First-principles data

[r²SCAN] TiO2 (space group I41/amd), anatase, pulled along [100] with all other stresses relaxed to zero: ε_trans (⊥ load, ⊥ [010]) at ε_axial = +1% = -0.6 %, ε_trans (⊥ load, ⊥ [010]) at ε_axial = +2.5% = -1.3 %
[r²SCAN] AlAs (space group F-43m), in tension along [211], other stresses relaxed: ε_trans (⊥ load, ⊥ [01-1]) at ε_axial = +1% = -0.1 %, ε_trans (⊥ load, ⊥ [01-1]) at ε_axial = +2.5% = -0.4 %, ε_trans (⊥ load, ⊥ [01-1]) at ε_axial = +5% = -0.9 %, ε_trans (⊥ load, ⊥ [01-1]) at ε_axial = +7.5% = -1.4 %, ε_trans (⊥ load, ⊥ [01-1]) at ε_axial = +10% = -1.9 %, ε_trans (⊥ load, ⊥ [01-1]) at ε_axial = +12.5% = -2.4 %
[r²SCAN] VSi2 (space group P6222), C40 structure, in tension along [2-1-10], other stresses relaxed (remark: run without spin, though a magnetic state lies lower at the highest stress): ε_trans (⊥ load, ⊥ [0001]) at ε_axial = +15% = -0.7 %, ε_trans (⊥ load, ⊥ [0001]) at ε_axial = +17.5% = -0.8 %, ε_trans (⊥ load, ⊥ [0001]) at ε_axial = +20% = -0.7 %, ε_trans (⊥ load, ⊥ [0001]) at ε_axial = +22.5% = -0.6 %
[r²SCAN] CoAl (space group Pm-3m), under a constant hydrostatic tension of 2 GPa, in tension along [111], other stresses relaxed, stress and strain counted from the hydrostatic state (remark: run without spin, though a magnetic state lies lower at the highest stress): ε_trans (⊥ load, ⊥ [1-10]) at ε_axial = +15% = -2.6 %, ε_trans (⊥ load, ⊥ [1-10]) at ε_axial = +17.5% = -3.0 %, ε_trans (⊥ load, ⊥ [1-10]) at ε_axial = +20% = -3.4 %, ε_trans (⊥ load, ⊥ [1-10]) at ε_axial = +22.5% = -3.9 %, ε_trans (⊥ load, ⊥ [1-10]) at ε_axial = +25% = -4.3 %, ε_trans (⊥ load, ⊥ [1-10]) at ε_axial = +27.5% = -4.7 %
[r²SCAN] ScN (space group Fm-3m), [100] tensile deformation with full transverse and shear relaxation: transverse strain ε_[010] under an applied tensile strain of 1% = -0.2 %, transverse strain ε_[010] under an applied tensile strain of 2.5% = -0.5 %
[r²SCAN] InP (space group F-43m), ordered alloy with N substituting for 1 of 8 P atoms, electrically neutral F-43m cell of In8P7N, tensile test along [111], fully relaxed apart from the imposed strain (remark: past the peak, where the crystal may have given way): ε_trans (⊥ load, ⊥ [1-10]) at ε_axial = +10.3% = -1.3 %
[r²SCAN] SiC (space group F-43m), relaxed [100] tensile loading at a fixed hydrostatic pressure of −2 GPa, stress and strain measured from equilibrium at that pressure: transverse strain ε_[010] under an applied tensile strain of 15% = -2.0 %, transverse strain ε_[010] under an applied tensile strain of 17.5% = -2.1 %, transverse strain ε_[010] under an applied tensile strain of 20% = -2.1 %, transverse strain ε_[010] under an applied tensile strain of 22.5% = -2.0 %, transverse strain ε_[010] under an applied tensile strain of 25% = -1.8 %, transverse strain ε_[010] under an applied tensile strain of 27.5% = -1.5 %
[r²SCAN] CeO2 (space group Fm-3m), CaF2 prototype, tensile axis ∥ [100], all other σ_ij = 0 (remark: run without spin, though a magnetic state lies lower at the highest stress; past the first instability in r2SCAN): ε_trans (⊥ load, ⊥ [010]) at ε_axial = +7.5% = -1.5 %, ε_trans (⊥ load, ⊥ [010]) at ε_axial = +10% = -1.9 %, ε_trans (⊥ load, ⊥ [010]) at ε_axial = +12.5% = -2.3 %, ε_trans (⊥ load, ⊥ [010]) at ε_axial = +15% = -2.6 %, ε_trans (⊥ load, ⊥ [010]) at ε_axial = +17.5% = -2.8 %, ε_trans (⊥ load, ⊥ [010]) at ε_axial = +20% = -3.0 %
[r²SCAN] WC (space group P-6m2), WC-type structure, in compression along [0001], other stresses relaxed: transverse strain ε_⊥ orthogonal to [2-1-10] and the load under an applied compressive strain of 0.8% = 0.1 %, transverse strain ε_⊥ orthogonal to [2-1-10] and the load under an applied compressive strain of 2% = 0.4 %, transverse strain ε_⊥ orthogonal to [2-1-10] and the load under an applied compressive strain of 4% = 0.8 %, transverse strain ε_⊥ orthogonal to [2-1-10] and the load under an applied compressive strain of 6% = 1.2 %, transverse strain ε_⊥ orthogonal to [2-1-10] and the load under an applied compressive strain of 8% = 1.7 %, transverse strain ε_⊥ orthogonal to [2-1-10] and the load under an applied compressive strain of 10% = 2.3 %
[r²SCAN] GaAs (space group F-43m), ordered alloy with Se substituting for 1 of 8 As atoms, electrically neutral F-43m cell of Ga8As7Se, tensile test along [111], fully relaxed apart from the imposed strain: transverse strain ε_[1-10] under an applied tensile strain of 13.2% = -2.1 %, transverse strain ε_[1-10] under an applied tensile strain of 13.8% = -2.1 %, transverse strain ε_[1-10] under an applied tensile strain of 14.4% = -2.1 %, transverse strain ε_[1-10] under an applied tensile strain of 15% = -2.1 %
[r²SCAN] Ni2Si (space group Pnma), Co2Si structure with b < a < c, under uniaxial tensile stress in the [100] direction: ε_trans (⊥ load, ⊥ [010]) at ε_axial = +6.6% = -1.7 %, ε_trans (⊥ load, ⊥ [010]) at ε_axial = +6.9% = -1.7 %, ε_trans (⊥ load, ⊥ [010]) at ε_axial = +7.2% = -1.8 %, ε_trans (⊥ load, ⊥ [010]) at ε_axial = +7.5% = -1.9 %, ε_trans (⊥ load, ⊥ [010]) at ε_axial = +10% = -2.5 %
[r²SCAN] VN (space group Fm-3m), [110] tensile deformation with full transverse and shear relaxation (remark: in r2SCAN the structure is unstable, or nearly so, even before it's strained): ε_trans (⊥ load, ⊥ [001]) at ε_axial = +30% = -7.3 %, ε_trans (⊥ load, ⊥ [001]) at ε_axial = +32.5% = -7.2 %, ε_trans (⊥ load, ⊥ [001]) at ε_axial = +35% = -7.0 %, ε_trans (⊥ load, ⊥ [001]) at ε_axial = +37.5% = -6.8 %, ε_trans (⊥ load, ⊥ [001]) at ε_axial = +40% = -6.7 %, ε_trans (⊥ load, ⊥ [001]) at ε_axial = +42.5% = -6.4 %
[r²SCAN] Ag3Sn (space group Pmmn), D0a, b < c < a, uniaxial tension along [100], other stresses relaxed: transverse strain ε_[010] under an applied tensile strain of 1% = -0.3 %, transverse strain ε_[010] under an applied tensile strain of 2.5% = -0.7 %, transverse strain ε_[010] under an applied tensile strain of 5% = -1.3 %, transverse strain ε_[010] under an applied tensile strain of 7.5% = -1.7 %, transverse strain ε_[010] under an applied tensile strain of 8.8% = -2.1 %, transverse strain ε_[010] under an applied tensile strain of 9.3% = -2.2 %
[GGA-PBEsol] Co (space group P63/mmc), in tension along [0001], other stresses relaxed: ε_trans (⊥ load, ⊥ [2-1-10]) at ε_axial = +1% = -0.2 %, ε_trans (⊥ load, ⊥ [2-1-10]) at ε_axial = +2.5% = -0.5 %, ε_trans (⊥ load, ⊥ [2-1-10]) at ε_axial = +5% = -0.9 %, ε_trans (⊥ load, ⊥ [2-1-10]) at ε_axial = +7.5% = -1.3 %, ε_trans (⊥ load, ⊥ [2-1-10]) at ε_axial = +10% = -1.6 %
[r²SCAN] NaCl (space group Fm-3m), in tension along [111], other stresses relaxed (remark: past the first instability in r2SCAN): ε_trans (⊥ load, ⊥ [1-10]) at ε_axial = +52.5% = 0.4 %, ε_trans (⊥ load, ⊥ [1-10]) at ε_axial = +55% = 1.1 %, ε_trans (⊥ load, ⊥ [1-10]) at ε_axial = +57.5% = 1.8 %, ε_trans (⊥ load, ⊥ [1-10]) at ε_axial = +60% = 2.7 %
[r²SCAN] Ru (space group P63/mmc), ordered alloy with Y substituting for 1 of 16 Ru atoms, electrically neutral P-6m2 cell of Ru15Y, tensile test along [0001], fully relaxed apart from the imposed strain (remark: run without spin, though a magnetic state lies lower at the highest stress): ε_trans (⊥ load, ⊥ [2-1-10]) at ε_axial = +15% = -2.8 %, ε_trans (⊥ load, ⊥ [2-1-10]) at ε_axial = +17.5% = -3.2 %, ε_trans (⊥ load, ⊥ [2-1-10]) at ε_axial = +20% = -3.6 %